Task: estimate the harmonic transition-state theory on optB88-vdW//rev-vdW-DF2 result for H loss from adsorbed NH3 to give NH2* and H* on Mo(321) after preadsorption of 2.4 C5H5 per nm² (1.67 nm² surface supercell) (remark: the same calculation in rev-vdW-DF2 missed its lab check on clean surfaces' barriers; the layer has a lower arrangement that the search missed; any barrier to entering the layer is left out).
Answer: common logarithm of the reaction probability per surface collision from the gas phase at 300 °C, layer blocking not included -2.8

Task: estimate the harmonic transition-state theory on rev-vdW-DF2 result for the reaction Rh(CH2CHCHCH2)(Cp)* → Rh(cyclo[CCHCHCHCH])(CH2CHCHCH2)* + H* on Rh(111) precovered with 1.9 (Cp) per nm² (1.57 nm² surface supercell) (remark: this method missed its lab check on clean surfaces' barriers; may be too fast, as any rise to the separated fragments isn't counted).
Answer: common logarithm of the reaction probability per surface collision from the gas phase at 300 °C, layer blocking not included 0.0

Task: estimate the harmonic transition-state theory on RPBE//rev-vdW-DF2 result for the splitting of surface-bound CH3CH2I into surface-bound C2H5 and I on the ruthenium (0001) surface already carrying 1.9 ethylcyclopentadienyl ligands per square nanometer (1.59 nm² surface supercell) (remark: any barrier to entering the layer is left out; further bonds break past the saddle).
Answer: common logarithm of the reaction probability per surface collision from the gas phase at 300 °C, layer blocking not included -3.9